DFT results

When Ba4SiGeS4Se4 (Pm) (+1.5% uniaxial strain along [010], other dimensions held) is calculated with DFT (PBEsol), the strain-induced change in total energy is 1.227 meV per atom and the σ (uniaxial, tension positive) is 0.910 GPa.
When hexagonal TaCuNi (#194) is calculated with PET-OMat-S (machine-learned potential) (remark: without LO-TO splitting), the ω_max(Γ) is 229 cm⁻¹.